Calculated properties

Ir(CH2CHCH2)(CO)3* dissociation to Ir(CH2CCH2)(CO)3* + H* at the (111) surface of iridium by r2SCAN+rVV10//rev-vdW-DF2 (remark: the same calculation in rev-vdW-DF2 missed its lab check; a bond is so stretched that an adsorbate may be little more than its pieces; a ligand is bound by another atom than usual; the barrier may be far too high, as the path may not begin at the reactant's lowest pose; it probably has a faster way to split) => transition-state energy relative to the adsorbed reactant 0.40 eV
the reaction CHOH* → COH* + H* on Mo(321) by optB88-vdW//rev-vdW-DF2 (remark: the same calculation in rev-vdW-DF2 missed its lab check) => transition-state energy relative to the adsorbed reactant 0.42 eV
reaction Rh(EtCp)* → Rh(cyclo[C(CHCH3)CHCHCHCH])* + H* on Rh(111) precovered with 4.0 N per nm², slab area 1.01 × 10⁻¹⁴ cm² per cell by rev-vdW-DF2 (remark: this method missed its lab check on clean surfaces' barriers) => transition-state energy relative to the adsorbed reactant 1.03 eV, transition-state energy relative to the separately adsorbed products 0.65 eV
the reaction Mo(NH3)F5* → Mo(NH3)F4* + F* on Mo/N-terminated β-Mo2N(001) by RPBE//rev-vdW-DF2 => transition-state energy relative to the adsorbed reactant 0.02 eV
reaction dmap* → CH3N(CH3)CH2CH(CH2)O* + H* on Al-terminated θ-CuAl2(001), dmap: 1-dimethylamino-2-propoxide by optB88-vdW//rev-vdW-DF2 (remark: the same calculation in rev-vdW-DF2 missed its lab check) => transition-state energy relative to the adsorbed reactant 1.68 eV
CH2C(C)CH* dissociation to CH2C(C)C* + H* at the (10-15) surface of ruthenium by optB88-vdW//rev-vdW-DF2 (remark: the same calculation in rev-vdW-DF2 missed its lab check) => transition-state energy relative to the adsorbed reactant 0.66 eV
the reaction SiBr2Cl2* → SiBr2Cl* + Cl* on Si/Ti-terminated C54-TiSi2(131) (axes a < b < c) by r2SCAN+rVV10//rev-vdW-DF2 (remark: the same calculation in rev-vdW-DF2 missed its lab check; it probably has a faster way to split) => transition-state energy relative to the adsorbed reactant 0.16 eV, transition-state energy referenced to the vapor-phase reactant -0.69 eV
reaction AlCpCl* → Al(Cp)* + Cl* on Al/Sc-terminated Al3Sc(111) by RPBE//rev-vdW-DF2 (remark: the top lies below the separated reactants or products) => transition-state energy relative to the adsorbed reactant -0.06 eV
H transfer to the surface, AlH3(N(CH3)3)* → AlH2(N(CH3)3)* + H*, on Al-terminated RuAl(100) by r2SCAN+rVV10//rev-vdW-DF2 (remark: the same calculation in rev-vdW-DF2 missed its lab check) => transition-state energy relative to the adsorbed reactant 1.01 eV, transition-state energy referenced to the vapor-phase reactant -1.32 eV
reaction Al(C2H5)3* → Al(C2H5)2* + C2H5* on Al/Ni-terminated NiAl(110) precovered with 6.4 CO per nm², slab area 0.94 × 10⁻¹⁴ cm² per cell by rev-vdW-DF2 (remark: this method missed its lab check on clean surfaces' barriers; the saddle has no imaginary mode on a rigid slab) => transition-state energy relative to the adsorbed reactant 0.27 eV, transition-state energy referenced to the vapor-phase reactant -0.50 eV
Si2H6* ⟶ SiH3SiH2* + H* at the Ni-terminated (100) facet of δ-phase Ni2Si (lattice constants b < a < c) by r2SCAN+rVV10//rev-vdW-DF2 (remark: the same calculation in rev-vdW-DF2 missed its lab check; it probably has a faster way to split) => transition-state energy relative to the adsorbed reactant 0.01 eV, transition-state energy referenced to the vapor-phase reactant -3.44 eV
bond cleavage in Mo(PF3)6* yielding Mo(PF3)5* and PF3* on a hexagonal MoSi2(10-11) surface terminated by Si atoms by optB88-vdW//rev-vdW-DF2 (remark: the same calculation in rev-vdW-DF2 missed its lab check) => transition-state energy relative to the adsorbed reactant 1.27 eV, transition-state energy referenced to the vapor-phase reactant 0.55 eV
dissociation of CH2N* into HCN* and H* on the Si-terminated TiSi(210) surface (lattice parameters b < c < a) by rev-vdW-DF2 (remark: this method missed its lab check) => transition-state energy relative to the adsorbed reactant 1.30 eV
SiH(CH3)2* → SiHCH3* + CH3* on Cu(111) by optB88-vdW//rev-vdW-DF2 (remark: the same calculation in rev-vdW-DF2 missed its lab check) => transition-state energy relative to the adsorbed reactant 1.33 eV
the reaction CN* → C* + N* on Si-terminated NiSi2(111) by r2SCAN+rVV10//rev-vdW-DF2 (remark: the same calculation in rev-vdW-DF2 missed its lab check; the surface itself rearranges; a much lower path may exist) => transition-state energy relative to the adsorbed reactant 3.20 eV
dissociation of adsorbed SiF4 into adsorbed SiF3 and F on the Ni/Si-terminated NiSi(111) surface by optB88-vdW//rev-vdW-DF2 (remark: the same calculation in rev-vdW-DF2 missed its lab check) => transition-state energy relative to the adsorbed reactant 0.71 eV, transition-state energy referenced to the vapor-phase reactant 0.41 eV
dissociation of adsorbed Ti(NH2)I4 into adsorbed Ti(NH)I4 and H on the N/Ti-terminated TiN(100) surface by RPBE//rev-vdW-DF2 => transition-state energy relative to the adsorbed reactant 1.29 eV
formation of adsorbed EtCp and SiCl from adsorbed cyclo[C(CH2CH3)(SiCl)CHCHCHCH] on silicon-terminated IrSi(011) (axis convention b < a < c) by r2SCAN+rVV10//rev-vdW-DF2 (remark: the same calculation in rev-vdW-DF2 missed its lab check) => transition-state energy relative to the adsorbed reactant 0.52 eV
the reaction NH2* → NH* + H* on Al-terminated γ-TiAl(110) by rev-vdW-DF2 (remark: this method missed its lab check) => transition-state energy relative to the adsorbed reactant 0.92 eV
loss of one Cl atom from adsorbed SiClI to the surface, forming SiI* and Cl*, on Si-terminated WSi2(112) in the tetragonal phase by RPBE//rev-vdW-DF2 => transition-state energy relative to the adsorbed reactant 0.31 eV
*SiClI3 → *SiI3 + *Cl on TaSi2(10-12) (Si-terminated) by RPBE//rev-vdW-DF2 (remark: the path may rise further; only an estimate, as no saddle converged; further bonds break past the saddle; the reactant is unbound in this method, so this means little) => transition-state energy relative to the adsorbed reactant 0.29 eV
the reaction iPr-dad* → CH3CH(CH3)NCHCNCH(CH3)CH3* + H* on Si-terminated CoSi2(111), iPr-dad: 1,4-diisopropyl-1,4-diazabutadiene by optB88-vdW//rev-vdW-DF2 (remark: the same calculation in rev-vdW-DF2 missed its lab check; the barrier may be too low, as DFT didn't follow the whole path) => transition-state energy relative to the adsorbed reactant 0.62 eV, transition-state energy referenced to the vapor-phase reactant -1.93 eV
dissociation of adsorbed Hf(NH3)Cl2 into adsorbed Hf(NH2)Cl2 and H on the Hf/N-terminated HfN(100) surface by RPBE//rev-vdW-DF2 (remark: the program warned about an electronic state; the barrier may be too low, as DFT didn't follow the whole path) => transition-state energy relative to the adsorbed reactant 0.69 eV
CH3CH2CH2CH* dissociation into CH3CH2CH2C* + H* on ScSi(010) (Sc/Si termination, c < a < b setting) by r2SCAN+rVV10//rev-vdW-DF2 (remark: the same calculation in rev-vdW-DF2 missed its lab check; the program warned about an electronic state) => transition-state energy relative to the adsorbed reactant 0.93 eV